Computed values

1. TaPdPt₂ in I4/mmm: anisotropic Eliashberg theory in r²SCAN Tc (anisotropic Eliashberg, r2SCAN) 0.0 K
2. Nd₂Zn₆Sn₃ in P6̄2m: r2SCAN meta-GGA formation energy from the elements -0.4 eV per atom
3. RbNbO₂F₂ in Pc: r2SCAN meta-GGA atomic volume 16 Å^3/atom
4. BiMgO₃ in R3, wavelength: 430, thickness: 400, diameter: 20, bias: 0.8, gap: HSE06, bands: semilocal: a photodiode's simulation (drift-diffusion, with HSE06's gap and AMSET on r²SCAN's bands) bandwidth (BW) as a photodiode 5.37 GHz, quantum efficiency under 430 nm illumination 44 %, η × f_3dB 2.36 GHz, photodiode saturation current density 2688.2 A/cm²
5. Na₃LaB₂S₆ in P2₁/c: HSE06 hybrid DFT theoretical electronic band gap 3.7 eV
6. ZnIn3N4 in P-43m, (110) surface: r2SCAN meta-GGA surface energy 1.4 J/m²
7. KCo₂Te₂(010) in Cmmm: r2SCAN meta-GGA (remark: may be polar) surface energy 0.6 J/m²
8. scheelite-type zirconium germanate: HSE06 hybrid DFT theoretical smallest direct gap 5.90 eV, theoretical band gap in the presence of spin-orbit coupling 5.74 eV
9. NiCu₃ in Pm3̄m: r2SCAN meta-GGA B0 179 GPa
10. Mg₃BeSi₂O₈ in R3: r2SCAN meta-GGA theoretical electronic band gap 5.3 eV
11. Ba₂Pr₃As₄Br in R3̄m: r²SCAN+rVV10 atomic volume 31 Å^3/atom
12. ThTc₂H₆ in Pnma: HSE06 hybrid DFT theoretical electronic band gap 0.3 eV